{"formula": "Nb₄SiC₃ MAX phase", "xc": "r2SCAN", "remark": "metallic, and in good metals electrons carry most of the heat", "carrier thermal conductivity at room temperature according to the Wiedemann–Franz law [W/(m·K)]": 14, "B/G ratio": 1.86, "longitudinal sound velocity [km/s]": 7.77, "transverse wave speed c_T [km/s]": 4.34, "average sound velocity [km/s]": 4.84, "Debye temp. [K]": 619, "minimum lattice contribution to the thermal conductivity [W/(m·K)]": 1.7}